With SevenNet-l3i5 (machine-learned potential), we obtain for Ti2W2CoAl7 (space group Imm2) an energy of formation of -0.25 eV per atom. With rVV10, we obtain for C10H10Au2Cl2N2S2 (space group P-1, no. 2) an energy of formation of -0.11 eV per atom. Calculations on SrLa3Mg4 (space group I41/amd) with HSE06 (remark: doubtful: it includes the strain energy of another functional's geometry) yield an energy of formation of -0.12 eV per atom. Calculations on Hf2CuCeN4 (space group Cmcm, no. 63) with r²SCAN (remark: doubtful: it includes the strain energy of another functional's geometry) yield an energy of formation of -1.60 eV per atom. With PET-OMat-S (machine-learned potential), we obtain for ordered Cd0.4Hg0.6Te (space group I-4m2, no. 119) an energy of formation of -0.28 eV per atom. Calculations on Cu3Au-type Ir3Ta with HSE06 yield an energy of formation of -0.87 eV per atom. With HSE06, we obtain for Ti6RuTeSe (space group P-62c) (remark: doubtful: it includes the strain energy of another functional's geometry) an energy of formation of -0.60 eV per atom. With RPA@r²SCAN, we obtain for Ru2RhAl (space group P4/mmm) an energy of formation of -0.12 eV per atom. Calculations on ordered GaTe0.5Se0.5 (space group P3m1, no. 156) (P3m1 ordered phase, 33% dissimilar pairs) with r²SCAN+D3(BJ) yield an energy of formation of -0.52 eV per atom. Calculations on CuFe2Zr2 (space group C2/c, no. 15) with BLYP (remark: doubtful: it includes the strain energy of another functional's geometry) yield an energy of formation of -0.08 eV per atom. With r²SCAN+rVV10, we obtain for ZrMoSeTe3 (space group P3m1, no. 156) (remark: doubtful: it includes the strain energy of another functional's geometry) an energy of formation of -0.70 eV per atom. Calculations on TiWS4 (space group Cm, no. 8) with LDA (remark: doubtful: it includes the strain energy of another functional's geometry) yield an energy of formation of -1.12 eV per atom.